Simulation summary

DD-r2SCAN predicts that a Zr dopant on a Ga site adjacent to a Ga monovacancy in monoclinic gallium sesquioxide (Ga sites: CN = 4 to O, d<sub>avg</sub> = 1.84 Å, and CN = 4 to O, d<sub>avg</sub> = 1.84 Å, M = 1 μB (q = +1), 2 μB (q = 0), metastable at q = +1) (remark: it has rearranged away from the named sites; one charge is never the lowest (negative U); may be a broken-symmetry spin state; its two charges lie on unlike sites; from an extrapolated curve; such values missed their lab check) has a relaxation energy in charge state +1, from the equilibrium geometry of charge state 0 of 1.23 eV and a S<sub>HR</sub> in charge state +1, from the geometry of charge state 0 of 34.

r2SCAN on r2SCAN+rVV10 geometries gives a C atom (bonded to H, O and 2 C; C-O 1.42 Å, C-C 1.52 Å) of intact adsorbed Hf(OiPr)4 on bare Ru(0001) (coverage 0.63 per nm²) a ground-state partial charge on C from Bader analysis of 0.60 e.

r2SCAN on HSE06 geometries gives a Ga-on-As antisite defect adjacent to a Si dopant on an As site in GaAs (gallium monoarsenide) (charge +1, spin 1, about Cs symmetry, nucleus: Ga with 3 Ga at 2.55 to 2.59 Å, part of the defect and with the most spin) (remark: the ground state is unsure) a spin density integrated over the atom's Voronoi cell of 0.482 electrons.

PBEsol on r2SCAN+rVV10 geometries gives La/W co-substituted anatase TiO<sub>2</sub> with 2 La and 1 W on the Ti sublattice per 8 f.u. (most stable of the configurations tested, unstressed, P1 space group, axes in the ideal anatase setting with a ≤ b) (remark: not checked against measurements; the anatase cell is probably only metastable; the anatase cell is partly reconstructed) an a-axis Born effective charge averaged over the Ti atoms of 5.01 e, a mean Born effective charge Z*<sub>bb</sub> of Ti of 4.96 e and a mean Born effective charge Z*<sub>bb</sub> of La of 4.47 e.